DFT results

Hf2ZrGa3Al6 (Fmmm), -0.8% biaxial strain in the (001) plane; PET-MAD-S 1.6 (machine-learned potential); minimum optical phonon frequency ω_min at the Γ point (imaginary modes negative) 71.39 cm⁻¹
InAlAsSb (P-4m2); DFT-r2SCAN; minimum optical phonon frequency ω_min at the Γ point (imaginary modes negative) 41.24 cm⁻¹; mean phonon thermal conductivity κph at a temperature of 300 K 13.06 W/m·K; κ_lat ⊥ c at 300 K 15.22 W/m·K; phonon thermal conductivity along the c-axis at 300 K 8.737 W/m·K; mean κ_lat of the monoisotopic crystal at T = 300 K 13.16 W/m·K